A neutral copper vacancy (VCu) (11-fold site) in CaCu₈As₄ [I4/m, no. 87] (26 atoms per supercell) was studied in DFT (PBEsol) (remark: doubtful: it relaxed to a cell whose proportions differ from the given one's by over 8%), where its density of states within about 0.4 eV of the Fermi energy equals 0.356 states/eV per atom.